Simulation summary

Compound; System; Theory; Remark; Result
InCl₃ adsorbed on silanol-terminated α-quartz SiO₂(0001), 9.7 geminal Si–OH nm⁻²; 0.70 intact molecules per nm²; r²SCAN+rVV10; -; "net QTAIM charge of the adsorbate -0.04 e; change in vacuum level on adsorption 0.43 eV"
amorphous InGaZnO₄ with 6.9×10¹⁴ OH/cm²; reaction O-H* + AlMe3 → O-AlMe2* + CH4 (first ligand exchange), 1.16 nm² surface cell; transition-state theory on rev-vdW-DF2//r²SCAN+rVV10; "r2SCAN+rVV10 missed its lab check on barriers; one patch of a glass that a learned potential made"; "lg(k/s⁻¹), adsorbed state → TS, at 100 °C 8.6; lg(k/s⁻¹), adsorbed state → TS, at 200 °C 9.4; lg(k/s⁻¹), adsorbed state → TS, at 300 °C 10.0; lg(k/s⁻¹), adsorbed state → TS, at 400 °C 10.3"